[r²SCAN] Y3Rh8Pd (space group R3m): Rh–Rh nearest-neighbor distance = 2.60 angstrom, minimum Rh–Pd interatomic distance = 2.87 angstrom, minimum Y–Rh interatomic distance = 2.93 angstrom
[r²SCAN] MgTa2Ir3Sb3 (space group Cc, no. 9): minimum Ta–Ir interatomic distance = 2.58 angstrom, minimum Ir–Sb interatomic distance = 2.64 angstrom, minimum Mg–Ir interatomic distance = 2.77 angstrom
[r²SCAN+rVV10] C4H14MgN2O10P2 (space group P21, no. 4): minimum H–O interatomic distance = 0.99 angstrom, minimum N–H interatomic distance = 1.02 angstrom, minimum H–C interatomic distance = 1.09 angstrom, minimum C–O interatomic distance = 1.25 angstrom, minimum H–P interatomic distance = 1.40 angstrom, minimum P–O interatomic distance = 1.49 angstrom
[r²SCAN] Ba2YGaO5 (space group P21/c, no. 14): minimum Ga–O interatomic distance = 1.84 angstrom, minimum Y–O interatomic distance = 2.18 angstrom, minimum Ba–O interatomic distance = 2.64 angstrom
[r²SCAN] Sr13Al14 (space group C2/m, no. 12): Al–Al nearest-neighbor distance = 2.69 angstrom, minimum Sr–Al interatomic distance = 3.31 angstrom
[r²SCAN] Dy2MgSi2 (space group P4/mbm, no. 127): Si–Si nearest-neighbor distance = 2.38 angstrom, minimum Mg–Si interatomic distance = 2.86 angstrom, minimum Dy–Si interatomic distance = 2.95 angstrom
[r²SCAN+rVV10] Fr2USe3 (space group Cmcm): minimum U–Se interatomic distance = 2.65 angstrom, minimum Fr–Se interatomic distance = 3.67 angstrom
[r²SCAN] CaYMgZn (space group P4mm, no. 99): minimum Y–Zn interatomic distance = 3.05 angstrom, minimum Ca–Zn interatomic distance = 3.21 angstrom, minimum Y–Mg interatomic distance = 3.32 angstrom
[r²SCAN] La2Ag6Al9 (space group P6/mmm): minimum Ag–Al interatomic distance = 2.68 angstrom, minimum La–Ag interatomic distance = 3.20 angstrom
[r²SCAN] BaPdAu2 (space group R-3m, no. 166): minimum Pd–Au interatomic distance = 2.74 angstrom, minimum Ba–Au interatomic distance = 3.22 angstrom
[r²SCAN] Ru2IrGa3 (space group P4/mmm): minimum Ru–Ga interatomic distance = 2.57 angstrom, minimum Ir–Ga interatomic distance = 2.63 angstrom
[r²SCAN] In6SnBi (space group P4/mmm): In–In nearest-neighbor distance = 3.18 angstrom, minimum In–Bi interatomic distance = 3.21 angstrom, minimum In–Sn interatomic distance = 3.21 angstrom
[r²SCAN] KLi4Ag3Cl12 (space group Im-3, no. 204): minimum Ag–Cl interatomic distance = 2.42 angstrom, minimum Li–Cl interatomic distance = 2.55 angstrom, minimum K–Cl interatomic distance = 3.42 angstrom
[r²SCAN+U+rVV10] In2V3Cl8 (space group C2/m, no. 12): minimum V–Cl interatomic distance = 2.47 angstrom, minimum In–Cl interatomic distance = 2.92 angstrom
[r²SCAN] Mg3Au4Al7 (space group C2/m, no. 12): minimum Au–Al interatomic distance = 2.51 angstrom, minimum Mg–Au interatomic distance = 2.84 angstrom
[r²SCAN] Ir4PdB4 (space group P-1, no. 2): B–B nearest-neighbor distance = 1.84 angstrom, minimum Ir–B interatomic distance = 2.02 angstrom, minimum Pd–B interatomic distance = 2.28 angstrom
[r²SCAN] HfFe4Cu (space group F-43m, no. 216): Fe–Fe nearest-neighbor distance = 2.41 angstrom, minimum Fe–Cu interatomic distance = 2.84 angstrom, minimum Hf–Fe interatomic distance = 2.84 angstrom
[r²SCAN] Mg3Rh2Au (space group P4/mmm, no. 123): minimum Mg–Rh interatomic distance = 2.66 angstrom, minimum Mg–Au interatomic distance = 2.80 angstrom
[r²SCAN+rVV10] Rb2HgU3Se8 (space group P1, no. 1): minimum U–Se interatomic distance = 2.69 angstrom, minimum Hg–Se interatomic distance = 3.03 angstrom, minimum Rb–Se interatomic distance = 3.39 angstrom
[r²SCAN+U+rVV10] Ca2CuO2Br2 (space group I4/mmm): minimum Cu–O interatomic distance = 1.93 angstrom, minimum Ca–O interatomic distance = 2.47 angstrom, minimum Cu–Br interatomic distance = 2.94 angstrom
[r²SCAN+rVV10] Cu2SeBr3 (space group C2/m, no. 12): Se–Se nearest-neighbor distance = 2.31 angstrom, minimum Cu–Br interatomic distance = 2.34 angstrom
[r²SCAN] Y2Pd12As7 (space group P-3, no. 147): minimum Pd–As interatomic distance = 2.45 angstrom, minimum Y–As interatomic distance = 3.12 angstrom
[r²SCAN] Mg8IrPd2 (space group Immm, no. 71): minimum Mg–Pd interatomic distance = 2.76 angstrom, minimum Mg–Ir interatomic distance = 2.79 angstrom
[r²SCAN] KGeTaS5 (space group P-1): minimum Ge–S interatomic distance = 2.19 angstrom, minimum Ta–S interatomic distance = 2.30 angstrom, minimum K–S interatomic distance = 3.30 angstrom
[r²SCAN+U] BaFeO2Br (space group C2/m, no. 12): minimum Fe–O interatomic distance = 1.91 angstrom, minimum Ba–O interatomic distance = 2.54 angstrom, minimum Ba–Br interatomic distance = 3.16 angstrom
[r²SCAN] Gd6MnSi2S14 (space group P3, no. 143): minimum Si–S interatomic distance = 2.09 angstrom, minimum Mn–S interatomic distance = 2.56 angstrom, minimum Gd–S interatomic distance = 2.77 angstrom
[r²SCAN] MnAu8 (space group I4/mmm, no. 139): Au–Au nearest-neighbor distance = 2.84 angstrom, minimum Mn–Au interatomic distance = 2.87 angstrom
[r²SCAN+rVV10] Ba2LaS3 (space group P-3m1): minimum La–S interatomic distance = 2.97 angstrom, minimum Ba–S interatomic distance = 3.13 angstrom
[r²SCAN+rVV10] Rb5Br4F (space group I4, no. 79): minimum Rb–F interatomic distance = 2.73 angstrom, minimum Rb–Br interatomic distance = 3.29 angstrom
[r²SCAN] HfIr2Al3 (space group Pmc21): minimum Ir–Al interatomic distance = 2.52 angstrom, minimum Hf–Ir interatomic distance = 2.73 angstrom
[r²SCAN] Sr3PtAl3Ge2 (space group P-62m, no. 189): minimum Pt–Al interatomic distance = 2.77 angstrom, minimum Al–Ge interatomic distance = 2.91 angstrom, minimum Sr–Pt interatomic distance = 3.09 angstrom
[r²SCAN+rVV10] Tl4La3CeSe8 (space group R-3m): minimum Ce–Se interatomic distance = 2.99 angstrom, minimum La–Se interatomic distance = 3.01 angstrom, minimum Tl–Se interatomic distance = 3.33 angstrom